{"compound": "orthorhombic CsGd2Cu3S5", "space_group": "Cmcm, no. 63", "method": "r2SCAN", "Cs-site Vzz [×10²¹ V/m²]": 10.0, "EFG asymmetry (Cs)": 0.66, "magnitude of CQ(Cs) [MHz]": 0.832, "highest NQR transition frequency for Cs [MHz]": 0.170, "Gd-site Vzz [×10²¹ V/m²]": -3.35, "EFG asymmetry (Gd)": 0.95}